First-principles data

According to r2SCAN meta-GGA, Li3H2F (Cmc2_1, No. 36) has a high-frequency dielectric constant ε∞ (r2SCAN) of 2.56.
At the r2SCAN meta-GGA level, ZrOSe (P4/nmm, No. 129) shows a high-frequency dielectric constant ε∞ (r2SCAN) of 11.20.
According to r2SCAN meta-GGA, NaBiO2 (C2/c, No. 15) has a high-frequency dielectric constant ε∞ (r2SCAN) of 4.92.
According to r2SCAN meta-GGA, CdBrF (Pnma, No. 62) has a high-frequency dielectric constant ε∞ (r2SCAN) of 3.37.
At the r2SCAN meta-GGA level, AgC2O2 (C2/m, No. 12) shows a high-frequency dielectric constant ε∞ (r2SCAN) of 4.25.
According to r2SCAN meta-GGA, Ba2NBr (P-3m1, No. 164) has a high-frequency dielectric constant ε∞ (r2SCAN) of 5.26.
At the r2SCAN meta-GGA level, HgAsO3 (P-31m) shows a high-frequency dielectric constant ε∞ (r2SCAN) of 4.19.
According to r2SCAN meta-GGA, LiBiO2 (C2/c) has a high-frequency dielectric constant ε∞ (r2SCAN) of 4.50.